First-principles data

| Crystal | Symmetry | System | Method | Remark | Result |
|---|---|---|---|---|---|
| CuPt-ordered InAs₀.₅P₀.₅ | R3m | As on the In site (As(In)), under growth conditions most conducive to the defect, on the 3a site at (0, 0, 0) | r²SCAN+rVV10 with HSE06 band edges | further charges may be stable | formation energy (EF = Eg/2) 1.19 eV |
| 21R-silicon carbide | - | Si-site Ni (Ni(Si)), under growth conditions most conducive to the defect, on the 3a site at (0, 0, 0.24) | r²SCAN with HSE06 band edges | - | formation energy (EF = Eg/2) 4.05 eV |
| tetragonal Ni₃Fe | I4/mmm | dilute Mn solute | r2SCAN meta-GGA | it replaces Fe | solution energy at the solubility limit 0.77 eV; misfit volume ΔV 1.4 Å³ per solute atom; μ_solute 3.5 μ_B |
| monoclinic Be₄P₆S₁₈ | C2/m | - | r²SCAN+rVV10 | - | E_exf 16.0 meV/Å²; exfoliation energy E_exf 52 meV atom⁻¹; monolayer ionization potential 6.29 eV; 1L electron affinity 4.25 eV; layer thickness between outermost atomic planes 4.32 Å |
| trigonal Cs₂HfF₆ (cesium hexafluorohafnate) | P-3m1 | (0001) face, outermost layer Cs, subsurface 3 F | r2SCAN meta-GGA | - | out-of-plane displacement of outer cesium atoms (positive away from the slab centre) -0.16 Å |
| tetragonal strontium titanium oxide | I4/mcm | O-site F (F(O)), Wyckoff position 8h (0.23, 0.73, 0), at the chemical potential limit most favourable to the defect | r²SCAN with HSE06 band edges | further charges may be stable; By its imaginary polar vibration the perfect crystal would distort at 0 K, and these numbers are for the undistorted form | E_form at the VBM (q = +1) -3.24 eV; E_form at the VBM (q = 0) 0.15 eV |
| bixbyite In2O3 | Ia-3 | Sn on In's site next to a vacancy of In | HSE06 hybrid DFT | the host may rearrange around Sn_In–v_In(+2) | total magnetisation (charge state +2) 2 μ_B |
| orthorhombic Sr₂BN₂F | Pnma | H at an interstitial site (Hᵢ) | HSE06 hybrid DFT | - | transition level ε(+/-) measured from the VBM 2.24 eV; transition level ε(+/-) measured down from the CBM 1.50 eV |
| triclinic bismuth nickelate | - | (-112) face, outermost layer 2 O, subsurface 2 O and O | r²SCAN+U | - | out-of-plane displacement of outer oxygen atoms (positive away from the slab centre) -0.26 Å |
| skutterudite NiSb₃ | - | (100) face, outermost layer Sb, subsurface Ni and, on the other side, outermost layer Sb, subsurface Sb and Ni | r2SCAN meta-GGA | - | surface energy γ̄ (mean of top and bottom surfaces) 0.52 J m-2; average isotropic surface stress (positive = tensile) 0.9 N/m |
| cubic GaRhRuTi | F-43m | (111) face, outermost layer Rh, subsurface Ti | r2SCAN meta-GGA | - | E_vac − EF 4.50 eV |
| alpha-gadolinium pyrosilicate | - | (001) face, outermost layer O, subsurface O and O, from the bulk band edges | HSE06 hybrid DFT | - | ionisation energy 7.94 eV |
| RbTmP4O12 | P21/c | F on O's site, site 4e at 0.37 0.03 0.34, in the growth that favours it most | r²SCAN with HSE06 band edges | - | E_form at the VBM (q = +1) -2.78 eV; E_form at the VBM (q = 0) 2.57 eV; E_form at the VBM (q = -1) 6.67 eV |
| (Ni₀.₃₇₅Mg₀.₆₂₅)₂GeO₄ | Fd-3m | random alloy | r²SCAN+U | - | average nickel–oxygen nearest-neighbour (NN) separation 2.07 Å; average magnesium–oxygen nearest-neighbour (NN) separation 2.06 Å |
| orthorhombic Zn₃Y | Pnma | (100) face, outermost layer Zn, subsurface Zn | r2SCAN meta-GGA | - | specific surface energy 1.42 J m-2 |
| triclinic magnesium pyroborate | - | Mg-site Li (Li(Mg)), 2i Wyckoff site with reduced coordinates (0.27, 0.63, 0.9) | DD-RSH-CAM | further charges may be stable | transition level ε(0/-) measured from the VBM 2.65 eV; transition level ε(0/-) measured down from the CBM 7.05 eV |